First-principles data

elementary step Rh(1,3-cyclohexadiene)* → Rh* + 1,3-cyclohexadiene* over Rh(100), chd: 1,3-cyclohexadiene by r2SCAN+rVV10//rev-vdW-DF2 (remark: this method puts whole depositions too far uphill) -> ΔE_r (each adsorbed species calculated separately) -0.12 eV
reaction MoBr4* + SiI3* → MoBr3* + SiBrI3* on Mo/Si-terminated tetragonal MoSi2(110) by rev-vdW-DF2 (remark: this method puts whole depositions too far uphill) -> ΔE_r (each adsorbed species calculated separately) 1.03 eV
decomposition of adsorbed Ir(CH2CH)(C2H4) to adsorbed Ir(C2H4) and adsorbed CH2CH on the Ir(100) surface by rev-vdW-DF2 (remark: this method puts whole depositions too far uphill) -> ΔE_r (each adsorbed species calculated separately) -0.21 eV
scission of CCHCHCC* into CHCHC* and C2* on Al-terminated ZrAl3 (110) in the D0₂₃ (ZrAl3-type) structure by r2SCAN+rVV10//rev-vdW-DF2 (remark: not checked against measurements) -> ΔE_r (each adsorbed species calculated separately) 0.57 eV
OSG network (SiCOH) of composition Si30C10O55H30 with a third as many CH3 groups as silicon atoms, reaction Si-O + CH3OH → Si-OCH3 + H-O of one molecule with one Si-O bond, one bond chosen as representative, 1.62 Å long, coordination 4 O at the attacked Si and 2 Si at the leaving O, angle at that O 136° by rev-vdW-DF2 on r2SCAN+rVV10 geometries (remark: the same calculation in r2SCAN+rVV10 missed its lab check on reaction energies; the glass is a bond-switching model) -> E(product) − E(empty glass) − E(free molecule) 0.68 eV
decomposition of adsorbed Mo(CH2CHCH2)(CO)2 to adsorbed Mo(CO)2 and adsorbed CH2CHCH2 on the Mo(111) surface by optB88-vdW//rev-vdW-DF2 (remark: this method puts whole depositions too far uphill) -> ΔE_r (each adsorbed species calculated separately) 0.34 eV
LiF(100), ligand transfer F* + Hhfac → hfac* + HF, which hands hfac to a top Li atom (originally bonded to 5 F), 1.18 nm² cell by HSE06-D3(BJ)//r2SCAN+rVV10 (remark: not checked against measurements; the product has a lower form) -> net reaction energy including product desorption, relative to the separated reactants 0.98 eV
NH2/NH-terminated β-Si3N4(0001) (6.0 NH2/nm², 6.0 NH/nm²), etch step (*N)2(*NH)Si(CF3) + HF(g) + H2O(g) → (*N)2SiF(CF3) + *NH2 + H2O(g) (HF breaking the Si-N back bond (to *NH), with H2O as the proton's relay), 1.50 nm² surface cell by HSE06-D3(BJ)//r2SCAN+rVV10 (remark: not checked against measurements; the path runs on past a lower adduct) -> energy of the separated products relative to the separated reactants 1.34 eV, adsorbed product complex energy with respect to the isolated reactants 0.97 eV, E_des of the gaseous product 0.37 eV
the reaction Al(N(CH3)2)(Me-amd)* → Al(Me-amd)* + N(CH3)2* on Al/Cu-terminated θ-CuAl2(101), Me-amd: N,N'-dimethylacetamidinate by optB88-vdW//rev-vdW-DF2 (remark: this method puts whole depositions too far uphill) -> ΔE_r (each adsorbed species calculated separately) 0.29 eV
surface reaction CH3N(CH2)CH2_ads → CH3N(CH)CH2_ads + H_ads on single-crystal Pt(111) by optB88-vdW//rev-vdW-DF2 (remark: not checked against measurements) -> ΔE_r (each adsorbed species calculated separately) -0.02 eV
Si0.5Ge0.5(100)-(2×1), with one F on each dimer atom, etch step (*Ge)GeF3 → *GeF + GeF2(g) (GeF2 leaving; once the site has reacted with 2 F2), 1.22 nm² cell by ωB97M-V//r2SCAN+rVV10 (remark: r2SCAN+rVV10 missed its lab check on desorption; one random arrangement of the alloy; other bonds change too) -> E_rxn to the isolated products 1.35 eV, E_des(product) 0.79 eV
the reaction cyclo[CH(SiH3)CHCHCHCH]* → cyclo[CH(SiH2)CHCHCHCH]* + H* on Ni/Si-terminated NiSi(010) (axes b < a < c) by rev-vdW-DF2 (remark: not checked against measurements) -> ΔE_r (each adsorbed species calculated separately) -0.44 eV
surface-fluorinated β-Ga2O3(010), 11.6 F nm⁻², ligand transfer F* + TiCl4 → Cl* + TiFCl3, which hands Cl to a top Ga atom (originally bonded to 3 F and 2 O; already with 2 Cl in place of as many F), 1.37 nm² surface cell by HSE06-D3(BJ)//r2SCAN+rVV10 (remark: not checked against measurements; the ligand ends on another atom; the surface is metastable, as it has a lower form) -> net reaction energy including product desorption, relative to the separated reactants -0.60 eV
reaction Al(dmap)(CH3)* → Al(dmap)* + CH3* on Al/Ni-terminated NiAl(110) precovered with 3.2 Al(CH3) per nm², 0.94 nm² cell, dmap: 1-dimethylamino-2-propoxide by RPBE//rev-vdW-DF2 (remark: this method puts whole depositions too far uphill) -> ΔE_r (each adsorbed species calculated separately) 0.52 eV
amorphous Si42C10O64 cell representing H-free SiOC with 9 at.% C, reaction Si-C + CH3OH → Si-OCH3 + H-C of one molecule with one Si-C bond, one 1.97 Å Si–C bond chosen for a low-energy product, attacked Si bonded to 3 O + 1 C, leaving C bonded to 4 Si, its other bonds at 100°, 110° and 111° to the reacting bond by r2SCAN on r2SCAN+rVV10 geometries (remark: the same calculation in r2SCAN+rVV10 missed its lab check on reaction energies; the glass is a bond-switching model) -> E(product) − E(empty glass) − E(free molecule) -2.51 eV
vitreous Ta3N5, reaction Ta-N + H2 → Ta-H + H-N of one molecule with one Ta-N bond, 3-bond average, typical sites by rev-vdW-DF2 on r2SCAN+rVV10 geometries (remark: the same calculation in r2SCAN+rVV10 missed its lab check on reaction energies; a learned potential made the glass; the search is unsure in glasses with a metal; many such bonds gave no path; at some sites the attacked bond doesn't fully break) -> E(product) − E(empty glass) − E(free molecule) 0.85 eV
ZnF2(110) + 1 ZnF2 unit, ligand transfer F* + SiHCl(CH3)2 → Cl* + SiHF(CH3)2, which hands Cl to the added Zn atom (originally bonded to 5 F), 1.65 nm² surface cell by r2SCAN+rVV10 (remark: not checked against measurements; the product has a lower form) -> net reaction energy including product desorption, relative to the separated reactants -0.36 eV, E_des(product) 1.14 eV
MoO2I* → MoOI* + O* on the Si-terminated Mo5Si3(110) surface by RPBE//rev-vdW-DF2 (remark: this method puts whole depositions too far uphill) -> ΔE_r (each adsorbed species calculated separately) -0.42 eV
amorphous SiO2 with a surface OH density of 4.1 nm⁻², reaction O-H* + O-Nb(OEt)4* → (O)2Nb(OEt)3* + EtOH (later ligand exchange; following O-H* + Nb(OEt)5 → O-Nb(OEt)4* + EtOH; the grafted Nb is bonded to one O and one OH of the surface), 1.45 nm² supercell by HSE06-D3(BJ)//r2SCAN+rVV10 (remark: not checked against measurements; one patch of a glass that a learned potential made) -> ΔE_rxn (to separated products) 0.75 eV, ΔE_r (to separated products, best site found) 0.54 eV, ΔE to the adsorbed products (before desorption) -0.57 eV, ΔE_des (gaseous product) 1.32 eV
the reaction cyclo[CH2CH2CH2CH2CH]* → cyclo[CH2CH2CH2CHCH]* + H* on Si/Ti-terminated C54-TiSi2(131) (axes a < b < c) by RPBE//rev-vdW-DF2 (remark: not checked against measurements) -> ΔE_r (each adsorbed species calculated separately) 0.24 eV
CH3CH2OH(a) → CH3CH2O(a) + H(a) on Ru(0001) precovered with 2.9 trimethylenemethane/nm², 1.02 nm² cell, tmm: trimethylenemethane by optB88-vdW//rev-vdW-DF2 (remark: not checked against measurements) -> ΔE_r (each adsorbed species calculated separately) -0.34 eV
loss of one O atom from adsorbed CO2 to the Hf/N-terminated HfN(100) surface, leaving CO* and O* by rev-vdW-DF2 (remark: not checked against measurements) -> ΔE_r (each adsorbed species calculated separately) 0.14 eV
amorphous HfF4, ligand transfer F* + Sn(acac)2 → acac* + SnF(acac), which hands acac to a top Hf atom (originally bonded to 6 F), 1.39 nm² cell by RPBE//r2SCAN+rVV10 (remark: not checked against measurements; one site of one small amorphous model) -> net reaction energy including product desorption, relative to the separated reactants -0.76 eV
Mo(HBr)(NH2)Br* → Mo(NH2)Br* + HBr* on the Mo/N-terminated β-Mo2N(001) surface by optB88-vdW//rev-vdW-DF2 (remark: this method puts whole depositions too far uphill; the program warned about an electronic state) -> ΔE_r (each adsorbed species calculated separately) -0.06 eV
borosilicate glass with four B to 15 Si (modelled as Si30B8O72), reaction Si-O + HCl → Si-Cl + H-O of one molecule with one Si-O bond, at one 1.62 Å bond picked for a low transition state, with the attacked Si bonded to 4 O, and the leaving O to 2 Si at an angle of 127° to the bond by r2SCAN+rVV10 (remark: this method missed its lab check on reaction energies; the glass is a bond-switching model) -> E(product) − E(empty glass) − E(free molecule) 0.61 eV
amorphous Zn2SiO4, reaction Zn-O + H2 → Zn-H + H-O of one molecule with one Zn-O bond, mean over 3 typical bonds by r2SCAN+rVV10 (remark: this method missed its lab check on reaction energies; a learned potential made the glass; the search is unsure in glasses with a metal; reducing the cations instead may be far more favourable) -> E(product) − E(empty glass) − E(free molecule) 1.44 eV
hydroxylated bixbyite In2O3(111) with 3.4 bridging OH/nm², reaction O-H* + InMe2(dmp) → O-InMe2* + NMe2Pr (first ligand exchange; dmp = 3-dimethylaminopropyl), 1.78 nm² surface cell by HSE06-D3(BJ)//r2SCAN+rVV10 (remark: not checked against measurements) -> overall reaction energy, from separated reactants to separated products -0.79 eV, best-site reaction energy including product desorption, from separated reactants to separated products (best of the sites found) -1.47 eV, product-complex energy relative to the separated reactants (products adsorbed, not yet desorbed) -1.60 eV, energy required to desorb the gaseous product 0.81 eV
amorphous Si2N2O with 1.7 NH2, 3.4 OH and 3.4 NH per nm², etch step (*NH)2(*O)SiF + HF(g) → (*NH)(*O)SiF2 + *NH2 (HF breaking the Si-N back bond, with a neighbouring group of the surface as the proton's relay), at a site where one Si atom starts bonded to F at 1.59, O at 1.64, N at 1.69, N at 1.71 Å, 1.18 nm² cell by r2SCAN+rVV10 (remark: not checked against measurements; its edge-sharing tetrahedra may be unusually reactive; one patch of a glass that a learned potential made; one site of one small amorphous model; the surface is metastable, as it has a lower form) -> reaction energy from the separated reactants to the product -1.34 eV
reaction of adsorbed Al(CH3CH(CH2)CH3)3 with adsorbed RuF5 to give adsorbed Al(CH3CH(CH2)CH3)3F and RuF4 on the Al/Ru-terminated (110) surface of RuAl by rev-vdW-DF2 (remark: this method puts whole depositions too far uphill) -> ΔE_r (each adsorbed species calculated separately) -0.77 eV
reaction SiH3CH3* → CH3* + SiH3* on Co/Si-terminated CoSi(100) precovered with 6.8 CH3 per nm², surface cell area 1.17 nm² by r2SCAN+rVV10//rev-vdW-DF2 (remark: not checked against measurements; the layer rearranges into a higher form than its reference, and a lower one may exist; the slab's lower magnetic state isn't used) -> ΔE_r (each adsorbed species calculated separately) 0.60 eV
the reaction SiH3I* → SiH2I* + H* on Co/Si-terminated CoSi2(110) by rev-vdW-DF2 (remark: not checked against measurements) -> ΔE_r (each adsorbed species calculated separately) -0.11 eV
non-crystalline SiOCN with 11 atom % H (represented by Si40O40N18C10H14), reaction Si-N + CH3OH → Si-OCH3 + H-N of one molecule with one Si-N bond, for one typical Si–N bond of length 1.74 Å, Si bound to 2 O and 2 N, departing N bound to 3 Si, Si–N–Si angles of 107° and 124° to this bond by PBE0-D3(BJ) on r2SCAN+rVV10 geometries (remark: the same calculation in r2SCAN+rVV10 missed its lab check on reaction energies; the glass is a bond-switching model) -> E(product) − E(empty glass) − E(free molecule) 1.05 eV